Calculated properties

Pd_Ni in Ni2Si (Pnma) (most favorable crystallographically distinct site) was studied in optB86b-vdW on r2SCAN geometries (remark: not checked against measurements), where its solution energy of Pd relative to bulk Pd and bulk Ni equals 0.15 eV.
Vanadium at an interstitial site in Ti2AlC (P6_3/mmc) was studied in PBEsol on r2SCAN geometries (remark: not checked against measurements), where its solution energy of V relative to bulk V equals 2.29 eV.
Br bound to the Al vacancy in OsAl (Pm-3m) (8 Os and 6 Al around Br, counting Al vacancy formation relative to pure Al, Br supplied by HBr with loss of H2) was studied in RPBE on rescaled r2SCAN geometries (remark: not checked against measurements), where its solution energy without ZPE correction equals 5.90 eV and its ΔE_sol (with r2SCAN ZPE correction) equals 5.90 eV.
interstitial Y in amorphous LaAlO3 (charge state +3, EF at midgap, averaged over the lowest-energy site of each cell) was studied in HSE06 on r2SCAN geometries (remark: not checked against measurements; a learned potential made the glass), where its solution energy referenced to the isolated Y atom equals -8.48 eV.
Ni_C in HfC (Fm-3m) (Δμi ≤ 0 and vacancy E_f ≥ 0 as the only bounds on the rich limits, no limits from other compounds) was studied in optB86b-vdW on r2SCAN geometries (remark: not checked against measurements), where its dissolution energy of Ni from bulk Ni (Hf-rich) equals 1.90 eV and its dissolution energy of Ni from bulk Ni (C-rich) equals 3.31 eV.
Within DFT (r2SCAN), In_Hf in HfN (Fm-3m) (Δμi ≤ 0 and vacancy E_f ≥ 0 as the only bounds on the rich limits, no limits from other compounds) (remark: not checked against measurements) is found to have a dissolution energy of In from bulk In (Hf-rich) of 4.65 eV and a dissolution energy of In from bulk In (N-rich) of 3.77 eV.
Within DFT (r2SCAN), Cl bound to a monovacancy in W (Pm-3n) (Cl in V_W at the preferred W site, CN = 8 W, vacancy cost included, Cl supplied by HCl with H2 given off) (remark: not checked against measurements) is found to have a solution energy without ZPE correction of 5.53 eV and a solution energy E_sol including zero-point energy of 5.53 eV.
Bi on Si's site in TiSi (Pnma) was studied in optB86b-vdW on r2SCAN geometries (remark: not checked against measurements), where its solution energy of Bi relative to bulk Bi and bulk Si equals 3.25 eV.
Within PBEsol on r2SCAN geometries, interstitial W in amorphous HfAl2O5 (charge state +4, EF at midgap, averaged over the lowest-energy site of each cell) (remark: not checked against measurements; a learned potential made the glass) is found to have a solution energy relative to bulk W of 2.21 eV and a solution energy referenced to the isolated W atom of -6.94 eV.
Within DFT (r2SCAN), Zn_Nb in Nb4N3 (I4/mmm) (most favorable crystallographically distinct site) (remark: not checked against measurements) is found to have a solution energy of Zn relative to bulk Zn and bulk Nb of 2.17 eV.
Within PBEsol on rescaled r2SCAN geometries, interstitial I in TaN (P-62m) (most stable site, I taken from HI with release of H2) (remark: not checked against measurements; the small cell strains the interstitial, raising its energy) is found to have a solution energy without ZPE correction of 12.04 eV and a ΔE_sol (with r2SCAN ZPE correction) of 12.07 eV.
an extra Mo atom in amorphous GeSe (charge +4, Fermi level at mid-gap, mean over cells' lowest sites) was studied in HSE06 on r2SCAN geometries (remark: not checked against measurements; a learned potential made the glass; charge or spin leaves the guest in some cells), where its solution energy referenced to the isolated Mo atom equals -3.53 eV.
Within optB86b-vdW on r2SCAN geometries, interstitial Ca in Ta5N6 (P63/mcm) (remark: not checked against measurements) is found to have a solution energy of Ca relative to bulk Ca of -0.26 eV.
Within PBEsol on r2SCAN geometries, Be_i in Ta2N (P-31m) (remark: not checked against measurements) is found to have a solution energy of Be relative to bulk Be of 2.26 eV.
Sc_i in Ta4N5 (I4/m) was studied in PBEsol on r2SCAN geometries (remark: not checked against measurements), where its solution energy of Sc relative to bulk Sc equals -1.91 eV.
Within optB86b-vdW on r2SCAN geometries, La on Al's site in Mo3Al (Pm-3n) (remark: not checked against measurements) is found to have a solution energy of La relative to bulk La and bulk Al of 5.14 eV.